First-principles data

r2SCAN predicts that Pd2IrTe6 (P-31m) has a calculated band gap of 0.0 eV. r2SCAN gives Ni6PtPd3Co6 (Fmm2) a ρ_calc of 10.60 g/cm^3, an avg. NN distance rNN of 2.523 Å, a lattice parameter along the a axis of 7.183 Å, a b lattice parameter of 7.441 Å, a lattice parameter c of 14.30 Å and an average bond length from Pt to its 12 closest atoms of 2.568 Å.